First-principles data

At the DFT-PBEsol level, CeCoGe3 (I4mm) shows a DOS near E_F (about ±0.2 eV) of 1.289 states/eV per atom.